Simulation summary

## formation of the [As(H2SiO4)(OH)2]⁻ anion by H⁺ release from aqueous [As(H3SiO4)(OH)2], ligand, in any protonation state: silicate
PBE0-D3(BJ)/SMD//B3LYP-D4 with 12 explicit outer waters results
remark: the same calculation in ωB97M-V/SMD missed its lab check; the method's mean absolute error on like measurements is 2.2 log units
ionisation constant pKa at 25 °C: 8.1

## adlayer of Me-amd on Al/Cu-terminated θ-CuAl2(101), 1.41 nm² cell, Me-amd: N,N'-dimethylacetamidinate
rev-vdW-DF2 results
remark: the surface itself rearranges; may be far too high, as forms that rebuild the surface were set aside
work function for an areal density of 5.0 adsorbates per nm²: 2.59 eV
mean net charge per adsorbate from Bader analysis, coverage 5.0 per nm²: -0.86 e

## α-cristobalite SiO2(101) with 4.9 single silanols per nm², band of the Si-O stretch of OH bonded to Si (mixed with the bend of OH bonded to Si; motion of the slab's own bonds; 8 modes per cell) at the reacting site before the step O-H* + MoCl5 → O-MoCl4* + HCl, 1.6 nm² cell
rev-vdW-DF2 results
remark: not checked against measurements
surface-normal component of the infrared intensity per cell: 530 km/mol

## interstitial O in amorphous In-Zn oxide (In:Zn = 5:1), at a site where it rests at charge 0 as a peroxide ion, with O bonded to Zn at 2.02 Å, Zn at 2.04 Å, In at 2.26 Å, and O bonded to In at 2.14 Å, In at 2.15 Å
HSE06 (relaxed in HSE06) results
remark: a learned potential made the glass; not checked against measurements, and a related check on crystals missed; the RPA puts such levels lower in energy; one site in one model; includes a lasting rearrangement of the glass
(0/-2) transition level below the conduction band: 0.55 eV

## gas-phase dissociation SbCl2(OiPr) → SbCl2 + OiPr
r²SCAN-D4//ωB97X-D3(BJ) results
remark: not checked against measurements
energy required to break the bond at T = 0 K: 3.03 eV

## cyclo[C(CH2CH)CHCHCHCH] adsorbed on Ir(100)
RPBE//rev-vdW-DF2 results
remark: the same calculation in rev-vdW-DF2 missed its lab check
ΔE_form (ref. CH4(g) and H2(g)): 6.90 eV

## amorphous oxide of In and Ga in the atomic ratio 1:2, O atom (bonded to 2 In and 1 Ga at 1.89 to 2.02 Å), defect-free, quenched sample 5
LAK on r²SCAN geometries results
remark: such values missed their lab check; a learned potential made the glass
oxygen-17 quadrupolar coupling C_Q: 5.56 MHz

## pristine molybdenum (110) substrate, C atom (bonded to H and 2 C, and to 3 Mo of the surface) of intact adsorbed Ru(EtCp)2, coverage 0.89 per nm²
PBEsol ΔSCF on r²SCAN+rVV10 geometries results
remark: not checked against measurements; partly dissociated, with a bond stretched by over 18%
C 1s core-level shift (CLS), vacuum-aligned by adding the adsorbate-free surface's work function, referenced to C bonded to H, 2 C and Ru in an isolated Ru(EtCp)2 molecule (heavy-neighbour distances 1.43, 1.43 and 2.18 Å): -0.61 eV